Simulation summary

At the N12-SX level, AuS [C2/m] shows a calculated bandgap energy of 1.19 eV.

According to DFT (PBEsol), NbWB2 [P1] (P1 order with 60% unlike pairs) (remark: doubtful: it relaxed to a cell whose proportions differ from the given one's by over 8%) has a DOS within ~0.4 eV of EF of 0.346 states/eV per atom and a ΔE relative to the Amm2 configuration of -0.516 meV per atom.

At the r2SCAN+rVV10+SOC level, Ta8Co2AlGa [P422] (-3% biaxial strain in the (001) plane, other dimensions held) shows a DOS within ~0.4 eV of EF of 0.707 states/eV per atom.

At the OFR2 level, La3Pd4Zn4 [Immm] shows a calculated bandgap energy of 0.00 eV.